{"formula": "PbGe3Te4", "sg": "#6", "xc": "DFT-HSE06", "volume [A^3/atom]": 30}
{"formula": "MnCoC2", "sg": "Amm2", "case": "at 6 GPa", "xc": "DFT-r2SCAN", "volume [A^3/atom]": 9}
{"formula": "Mn5FeAu2N2", "sg": "I4/mmm", "xc": "DFT-r2SCAN", "volume [A^3/atom]": 13}
{"formula": "AlSBr", "sg": "P21/m", "xc": "PET-OMAD-S+D3(BJ) (machine-learned potential)", "remark": "doubtful: it relaxed to a cell whose proportions differ from the given one's by over 8%", "volume [A^3/atom]": 24}
{"formula": "Ta5Cd2C3", "sg": "R-3m", "xc": "DFT-r2SCAN", "volume [A^3/atom]": 15}
{"formula": "Y6Fe4AgAu", "sg": "#139", "xc": "DFT-PBEsol", "volume [A^3/atom]": 20}
{"formula": "AgPt", "sg": "#123", "xc": "DFT-PBEsol", "volume [A^3/atom]": 16}
{"formula": "MgTi3Ir2NiIn2", "sg": "#38", "xc": "DFT-PBEsol", "volume [A^3/atom]": 16}
{"formula": "MgZr3C", "sg": "#221", "xc": "MACE-MPA-0 (machine-learned potential)", "volume [A^3/atom]": 19}
{"formula": "Au2In2Sb", "sg": "#156", "xc": "PET-OMAD-S (machine-learned potential)", "volume [A^3/atom]": 24}
{"formula": "TaSi5C6", "sg": "P-4m2", "xc": "GFN1-xTB (tight binding)", "volume [A^3/atom]": 12}
{"formula": "SnTeSe4", "sg": "#12", "xc": "rev-vdW-DF2", "volume [A^3/atom]": 27}